1. rutile-type silica, (001) face, 5.4-Å-thick slab: PBEsol electron affinity 3.69 eV [measured: SiO2 (amorphous): electron affinity = 0.9 eV (300 K, approximate)]
2. Sn2SSe in Pmn21, (100) face, 6.2-Å-thick slab: r2SCAN electron affinity 4.28 eV
3. Mg2ZnO3 in Immm, (001) face, 4.5-Å-thick slab: r2SCAN electron affinity 3.15 eV
4. scandium aluminate (ScAlO3) in C2/m, (001) face, 6.4-Å-thick slab: RPBE electron affinity 2.13 eV
5. BiSbSeTe2 in R3m, sheet, 2 layers: PBE+D3(BJ) (remark: doubtful) electron affinity 4.41 eV
6. B1 barium selenide, (110) face, 4.7-Å-thick slab: PBE+D3 electron affinity 1.80 eV [measured: BaSe (cubic, Fm-3m): electron affinity = 0.95 eV (298 K)]
7. BeSnAs2 in R3m, (11-20) surface, 8.0 Å film: BLYP+D3(BJ) electron affinity 4.29 eV
8. Cs4PBr in R-3m, (11-20) face, 6.2-Å-thick slab: PBE electron affinity 1.64 eV
9. GeSi2 in P3m1, (11-20) face, 5.8 Å thick hydrogen-passivated film: r2SCAN electron affinity 3.15 eV
10. indium monotelluride (InTe) in R3m, atomically thin sheet, 1 ML: SCAN electron affinity 3.85 eV
11. delta-gallium selenide in P63mc, atomically thin sheet, 2 ML: LDA electron affinity 4.15 eV [measured: GaSe (phase not stated): electron affinity = 3.35 eV]
12. SnSi5 in P3m1, (11-20) surface, 4.0 Å film, hydrogen-capped: PBE electron affinity 3.06 eV
13. GeSi3 in Pmn21, (100) face, 7.8 Å thick hydrogen-passivated film: optB86b-vdW electron affinity 3.24 eV
14. GeSiP2 in Cm, sheet, 1 layer: LDA electron affinity 4.23 eV
15. rock-salt LiCl in Fm-3m, (001) surface, 7.6 Å film: PBE+D3(BJ) electron affinity 0.53 eV
16. CdSn5O6 in Pmm2, atomically thin sheet, 2 ML: PBE+D3(BJ) (remark: doubtful) electron affinity 3.35 eV